At the r2SCAN level, Zn4SSe2Te (R3m) shows an enthalpy of formation of -0.77 eV atom⁻¹. According to r2SCAN, VAl$_{3}$O$_{7}$ (R3m, No. 160) has an enthalpy of formation of -3.06 eV atom⁻¹. According to TPSS, GaYS$_{3}$ (Pnma, No. 62) (remark: doubtful: it includes the strain energy of another functional's geometry) has an enthalpy of formation of -1.37 eV atom⁻¹. At the LDA level, TaNb$_{3}$O$_{8}$ (Pmmm, No. 47) (remark: doubtful: it includes the strain energy of another functional's geometry) shows an enthalpy of formation of -3.00 eV atom⁻¹. According to PBEsol, ZrSrSbPO$_{8}$ (Cm, No. 8) has an enthalpy of formation of -2.46 eV atom⁻¹. At the r2SCAN+D3(BJ) level, C7H3F2P (P21/m) shows an enthalpy of formation of -0.17 eV atom⁻¹. According to SevenNet-0+D3(BJ) (machine-learned potential), LuHBrI (P3m1, No. 156) has an enthalpy of formation of -1.57 eV atom⁻¹. At the r2SCAN level, Al$_{5}$AuNi$_{2}$ (P2, No. 3) shows an enthalpy of formation of -0.31 eV atom⁻¹. At the r2SCAN+D3(BJ) level, Sn$_{2}$SSe$_{3}$ (P3m1, No. 156) shows an enthalpy of formation of -0.18 eV atom⁻¹. According to HSE06, dicobalt germanide (Co$_{2}$Ge) (Pnma, No. 62) (spins ferromagnetic) (remark: doubtful: it includes the strain energy of another functional's geometry) has an enthalpy of formation of -0.01 eV atom⁻¹. At the HSE06 level, AuNb (Pnma, No. 62) shows an enthalpy of formation of -0.02 eV atom⁻¹. According to mBEEF, AgZrSc$_{4}$ (P4/mmm, No. 123) (remark: doubtful: it includes the strain energy of another functional's geometry) has an enthalpy of formation of -0.09 eV atom⁻¹. At the SCAN level, InAu$_{4}$Sb$_{3}$ (Cmmm, No. 65) (remark: doubtful: it includes the strain energy of another functional's geometry) shows an enthalpy of formation of -0.18 eV atom⁻¹. According to r2SCAN+rVV10, Sn$_{2}$Te$_{3}$ (R$\bar{3}$m, No. 166) (remark: doubtful: it relaxed to a cell whose proportions differ from the given one's by over 8%) has an enthalpy of formation of -0.20 eV atom⁻¹. According to LDA+SOC, Be$_{2}$GeSiBi$_{4}$ (I$\bar{4}$, No. 82) (remark: doubtful: it includes the strain energy of another functional's geometry) has an enthalpy of formation of 0.34 eV atom⁻¹. According to HSE06, Ni$_{2}$Pd$_{3}$RuSi$_{3}$ (Amm2, No. 38) has an enthalpy of formation of -0.67 eV atom⁻¹. According to SOGGA, As5P3 (P1) (P1 order with 58% unlike pairs) (remark: doubtful: it includes the strain energy of another functional's geometry) has an enthalpy of formation of 0.09 eV atom⁻¹. At the r2SCAN level, Bi$_{2}$CaAg$_{4}$ (C2/m, No. 12) (remark: doubtful: it includes the strain energy of another functional's geometry) shows an enthalpy of formation of -0.20 eV atom⁻¹. According to r2SCAN, Ga$_{2}$In$_{4}$PdLa (P4/mmm, No. 123) has an enthalpy of formation of -0.54 eV atom⁻¹. At the RPA@r2SCAN level, Nb5Cu (P4/mmm) shows an enthalpy of formation of 0.04 eV atom⁻¹. At the MACE-MPA-0 (machine-learned potential) level, BiSbSe$_{3}$ (Cm, No. 8) shows an enthalpy of formation of -0.32 eV atom⁻¹. At the r2SCAN level, Ag$_{3}$Au$_{2}$Y$_{3}$ (P$\bar{6}$2m, No. 189) shows an enthalpy of formation of -0.60 eV atom⁻¹. According to SevenNet-0 (machine-learned potential), Zn$_{3}$Hg$_{2}$Se$_{3}$Te$_{2}$ (R3m, No. 160) has an enthalpy of formation of -0.42 eV atom⁻¹. According to LDA, Bi2PS2 (C2/m) (remark: doubtful: it includes the strain energy of another functional's geometry) has an enthalpy of formation of -0.26 eV atom⁻¹. At the LDA level, Fe3CuN (Pm-3m) shows an enthalpy of formation of -0.22 eV atom⁻¹. According to r2SCAN+D4, AsSe$_{2}$ (R$\bar{3}$m, No. 166) (remark: doubtful: it includes the strain energy of another functional's geometry) has an enthalpy of formation of 0.00 eV atom⁻¹. At the SevenNet-0 (machine-learned potential) level, Ba2SrZr2HfO9 (P-3m1) shows an enthalpy of formation of -3.31 eV atom⁻¹. At the MACE-MPA-0 (machine-learned potential) level, Cd2As2O7 (P-1) shows an enthalpy of formation of -1.40 eV atom⁻¹. According to HSE06, Sn3SiC4 (P-6m2) (remark: doubtful: it includes the strain energy of another functional's geometry) has an enthalpy of formation of 1.26 eV atom⁻¹. According to SevenNet-0 (machine-learned potential), PtCdF$_{6}$ (P$\bar{3}$1c, No. 163) has an enthalpy of formation of -1.65 eV atom⁻¹. According to PBEsol, PdLaSb (P6$_{3}$/mmc, No. 194) has an enthalpy of formation of -1.13 eV atom⁻¹. According to rMS-RPBEl, VCoGe (P63mc) has an enthalpy of formation of -0.35 eV atom⁻¹.